hydroxylated wz-ZnO(0001) (5.6 μ-OH nm⁻²), Sn atom (in ClHOSn; bonded to O and Cl, and to 2 O of the surface) of the adsorbed product of the step O-SnCl3* + H2O → O-SnCl2(OH)* + HCl (earlier: SnCl4 binds at O-H and loses Cl as HCl), adsorbate coverage of 0.92 per nm² | r2SCAN on r2SCAN+rVV10 geometries (remark: the slab has an unscreened polarization field; the product may have lower forms; less sure, as electrons probably drifted into a level that the hole pulls down) | final-state Bader charge of Sn, including the core-hole charge 2.49 e | screening electrons gained by the adsorbate with the core hole (Bader count, which overstates charge transfer) 0.43
Ruddlesden-Popper Sr4Ti3O10 with 2 K for Sr and 2 Ta for Ti in 2 formula units, lowest arrangement found, stress-free, space group C2, the ideal Ruddlesden-Popper cell's axes a ≤ b | LDA (remark: the same calculation in r2SCAN+rVV10 missed its lab check; the Ruddlesden-Popper cell can't hold tilts that may lower it; the cell is polar, so this may be a frozen ferroelectric's response) | wavenumber of the soft transverse optical phonon polarised along a 105 cm⁻¹ | soft-mode frequency (E ∥ b) 112 cm⁻¹ | soft-mode frequency along the c axis 134 cm⁻¹ | soft-mode fraction of the ionic dielectric constant along a 0.23 | proportion of the ionic dielectric response along b arising from the soft phonon 0.32 | relative weight of the soft mode in the phonon part of the permittivity (E ∥ c) 0.12
bare Cu2O(111), surface Cu atom (bonded to O, and to C of the adsorbate; 0.5 Å below the adsorbate-free surface's top heavy atom) beside intact adsorbed Mo(CO)6, coverage 0.81 per nm² | r2SCAN ΔSCF on r2SCAN+rVV10 geometries (remark: its lab check passed, but had no case like this; another termination may be more stable; the surface is metastable, as it has a lower form; partly dissociated, with a bond stretched by over 18%; includes a rearrangement of the slab; a bond of the surface opens; less sure for a transition metal in a compound) | Cu 2p3/2 CLS in the initial-state approximation, relative to the substrate peak 0.83 eV
S on the N site of a two-Si-coordinated N dangling bond near the interface of Si₃N₄ on the polar surfaces of GaN, 5.4 Å from the Ga-face GaN (0001) interface (interface 1) into the amorphous Si₃N₄ | HSE06 (remark: one site in one model) | total spin moment in charge state +1 1 μB | nearest-neighbor distance of the S atom, to Si, charge state +1 2.120 angstrom | q_IAO(S), charge state +1 -0.29 e | max. Hirshfeld spin per atom (S, q = +1) 0.28 μB
α-quartz SiO₂, complex of P incorporated on the Si sublattice and S incorporated on the O sublattice (PSi–SO), charge 0, spin 1/2, about C1 symmetry, nucleus: Si with 4 O at 1.61 to 1.63 Å, 3.09 Å from the atom with the most spin | HSE06 (remark: this charge is never the stable one; the isotropic part lacks core polarization) | ²⁹Si HFC A_xx (principal value of smallest magnitude) -15.7 MHz | intermediate-magnitude principal value of the ²⁹Si hyperfine tensor -15.8 MHz | largest-magnitude principal value of the ²⁹Si hyperfine tensor -18.8 MHz
Si₃H₈ on CH₃CH(CH₃)O-covered C54 TiSi₂(111) (Si-terminated, initially 4.4 CH₃CH(CH₃)O/nm²), 1.36 nm² surface supercell | optB88-vdW//rev-vdW-DF2 (remark: the same calculation in rev-vdW-DF2 missed its lab check on clean surfaces; the surface itself rearranges; the layer rearranges into a lower form than its reference; an adsorbed state may be short-lived; it may split as it lands; the search may have missed a lower arrangement of the layer) | adsorption energy (negative values indicate binding) -0.49 eV
amorphous In-Ga oxide (In:Ga = 1:5), O atom (neighbours Ga at 1.75 Å (which has 4 O), Ga at 1.76 Å (4 O); 1.56 Å from the defect) at an O vacancy (charge +2; the missing O was bonded to 2 Ga; nearest metals Ga at 2.7 Å, Ga at 2.7 Å, Ga at 2.9 Å, Ga at 2.9 Å and Ga at 3.4 Å), 1 eV broadening, energy scale calibrated to ZnO's measured peak | r2SCAN with half a core hole (remark: such values missed their lab check; a learned potential made the glass; includes a lasting rearrangement of the glass) | E_onset (O K-edge, σ = 0.25 Mb) 531.81 eV | intensity-weighted mean energy of the O K-edge absorption (528–548 eV) 539.11 eV | O K-edge XANES peak energy (peak 1 of 4) 534.1 eV | O K-edge absorption peak energy (2nd of 4 peaks) 536.8 eV | E_peak (O K-edge absorption, peak 3 of 4) 544.4 eV | X-ray absorption peak energy E_p (O K edge, 4th of 4 peaks) 547.0 eV
non-crystalline In-Ga oxide of metal composition In:Ga = 3:1, O atom (neighbours Ga at 1.92 Å (which has 4 O), In at 2.21 Å (5 O), In at 2.32 Å (5 O), In at 2.48 Å (6 O); 3.15 Å from the defect) at an O vacancy holding one H (charge +1; as H on metal; the missing O was bonded to 2 In and 2 Ga; nearest metals Ga at 1.9 Å, In at 2.3 Å, Ga at 2.4 Å, In at 2.5 Å and Ga at 3.4 Å) | LAK ΔSCF on r2SCAN geometries (remark: not checked against measurements; a learned potential made the glass; the structure isn't a minimum in HSE06; includes a lasting rearrangement of the glass; without the cell's charged background, about 0.2 eV higher per unit of positive charge) | core-electron binding energy shift ΔCEBE of O 1s from the O mean in the defect-free film 0.87 eV
cubic Zn₄SeS₃ in P-43m, Y incorporated on the Zn sublattice (YZn), ordered alloy | r2SCAN with HSE06 band edges (remark: a charge may not be stable; less sure for a partly filled d or f shell; the host's gap may be too narrow; the carriers may be the host's own; this method missed its lab check) | (+/−) transition level above the valence band 2.96 eV | (+/−) transition level below the conduction band 0.07 eV
gas-phase ion-pair formation e⁻ + TiCl3(NMe2) → TiCl3⁻ + NMe2⁺ (rearranged) + e⁻ | ωB97M-V//ωB97X-D3(BJ) (remark: not checked against measurements; unsure, as CCSD(T) disagrees) | 0 K thermochemical threshold energy 6.47 eV
non-crystalline In–Ga–Zn oxide with [In]:[Ga]:[Zn] = 3:1:1, O atom (bonded to 2 In and 1 Ga; 2.57 Å from the defect) at interstitial H (charge -1; as H on metal; nearest metals In at 1.9 Å, In at 2.0 Å, Zn at 2.7 Å, Ga at 2.9 Å and In at 3.4 Å) | HSE06 on r2SCAN geometries (remark: such values missed their lab check; a learned potential made the glass; usually not the lowest form at this charge; the sign means little, as η is near 1) | C_Q(¹⁷O) -5.41 MHz
bare Ta(110), ordered monolayer of the phosphonic acid C12H24F3O3P (R-PO(OH)2 → RPO3H* + ½ H2, R = 12,12,12-trifluorododecyl) | r2SCAN+rVV10 on rev-vdW-DF2 geometries (remark: this kind of calculation missed its lab check) | molecular areal density of lowest energy per molecule (candidates 3.26, 3.72 and 4.35) 3.26 molecules/nm²
β-Si₃N₄(0001) surface with 6.0 NH₂ and 6.0 NH groups per nm², C atom (in a molecule with no bond to the surface; bonded to 3 H and N; one of 6 alike) of intact adsorbed SiH(NMe2)3, adsorbate coverage of 0.67 per nm² | r2SCAN ΔSCF on r2SCAN+rVV10 geometries (remark: its lab check passed, but had no case like this) | C 1s binding energy (referenced to the vacuum level of the adsorbate-free surface, calibrated to one measured line) 290.12 eV
sphalerite ZnTe, F incorporated on the Te sublattice (FTe), charge state +1, off-center F, free-carrier scattering neglected, defect concentration 1×10²⁰ cm⁻³ | PBEsol (partly with r2SCAN force constants) + T-matrix and Boltzmann transport (remark: the same calculation in r2SCAN missed its lab check on dopants that give free carriers) | lattice thermal conductivity at 300 K with defect scattering from the mass difference only 17.3 W m⁻¹ K⁻¹
H interstitial in 1:3:2 (In:Ga:Zn) amorphous In-Ga-Zn oxide, mean over 3 sites with 1 In + 1 Ga + 1 Zn around the hydroxyl's O | HSE06 (remark: a learned potential made the glass; not checked against measurements) | lowest single-hop barrier for proton transfer to another O, charge +1 0.58 eV
non-crystalline In–Ga–Zn oxide with [In]:[Ga]:[Zn] = 1:4:1, O atom (neighbours Ga at 1.89 Å (which has 4 O), Ga at 1.89 Å (4 O), In at 2.27 Å (5 O), Zn at 2.43 Å (5 O)), quenched sample no. 2, free of defects, convolved with a 1 eV broadening function, energies calibrated on the observed peak of ZnO | r2SCAN with a full core hole (remark: such values missed their lab check; a learned potential made the glass) | E_onset (O K-edge, σ = 0.25 Mb) 532.72 eV | intensity-weighted mean energy of the O K-edge absorption (528–548 eV) 538.27 eV | O K-edge XAS peak position (only peak) 534.7 eV
Si_2O≡Si dangling bond near the Si(001)/Al₂O₃ interface, 0.6 Å into the Si from interface 1, the upper (001) face of Si against Al2O3, total charge 0, reaction: Si• + H2 → Si-H + H | HISS (remark: one path at one site in one model; may include a change elsewhere in the stack; the same calculation in HSE06 missed its lab check) | total-energy change from separated reactants to separated products 1.00 eV
clean α-Al₂O₃(1-102) surface, ordered monolayer of C6H6O (R-OH → RO* + H*, R = phenyl, H* on a surface anion), surface density 2.74 molecules per nm², 2 in each cell | rev-vdW-DF2 (remark: this kind of calculation missed its lab check; such changes were mostly too negative) | vacuum level shift ΔE_vac on coating, excluding band bending -0.39 eV
Ca and Sn co-doped wurtzite GaN (4.17% and 4.17% of cation sites, respectively), stress-free, Ga₄₄Ca₂Sn₂N₄₈ SQS supercell, one configuration | PBEsol (remark: not checked against measurements) | piezoelectrically stiffened longitudinal sound velocity along the c axis 7.61 km s⁻¹
an extra Ir atom in borosilicate glass with four B to 15 Si, mean over cells' lowest sites | HSE06 on r2SCAN geometries (remark: not checked against measurements; the glass is a bond-switching model) | (2+/+) double donor level above the valence band 1.94 eV | (+/0) donor level above the valence band 3.24 eV | (0/−) acceptor level above the valence band 5.17 eV
one C atom on free-standing graphene with a divacancy whose 4 rim atoms are replaced by N | r2SCAN+rVV10 (remark: r2SCAN+rVV10 missed the one such barrier measured; only between two bound sites, not for getting free; leaving the opening costs more; changing places with one of the sheet's atoms may be far easier) | activation barrier for migration from the landing site through the 2D layer 0.08 eV
CH₂CHCH₂-precovered (5.2 nm⁻²), Si-terminated NiSi₂(111) with adsorbed Si₂Cl₆, 1.15 nm² surface supercell | RPBE//rev-vdW-DF2 (remark: the same calculation in rev-vdW-DF2 missed its lab check on clean surfaces; the surface itself rearranges; the layer has a lower arrangement that the search missed; the search may have missed a lower arrangement of the layer) | adsorption energy (negative values indicate binding) 0.45 eV | change in adsorption energy relative to the clean surface (positive = weaker binding) 0.07 eV
monoclinic ZrO₂, Ag incorporated on the Zr sublattice (AgZr), q = +1 | r²SCAN (remark: such values missed their lab check; metastable, as the same atoms form a lower defect; the ground state's spin is unsure) | initial-state O 1s ΔBE referenced to the defect-free host (1 atom, distance to defect center 2.0 Å, algebraic minimum over 2 nonequivalent sites at that distance) 1.35 eV | initial-state chemical shift of the oxygen 1s binding energy, referenced to the perfect lattice, for the atom with the higher value of 2 distinct kinds lying 2.0 Å from the centre of the defect 1.59 eV | O 1s E_B(defective) − E_B(pristine), initial state only, single atom, 3rd highest value of 3 kinds of site at 2.1 Å from the defect centre 0.76 eV | O 1s BE(defective) − BE(pristine), initial state only, single atom, 2nd highest value of 3 kinds of site at 2.1 Å from the defect centre 0.89 eV | mean initial-state O 1s core-level shift (ΔBE) from the perfect lattice for 2 atoms in the shell 2.1 Å from the defect center, highest in value of the shell's 3 environments 1.08 eV | initial-state ΔBE(O 1s) vs. defect-free crystal (single atom at r = 2.8 Å from defect center) -0.41 eV
bare MgO(100), ligand transfer O* + TiF4 → O-TiF3* + F*, which hands F to a top Mg atom (originally bonded to 5 O), 1.41 nm² cell | r2SCAN+rVV10 | d(F–Mg) of the new bond in the product 2.00 angstrom | d(Ti–O) of the new bond in the product 1.75 angstrom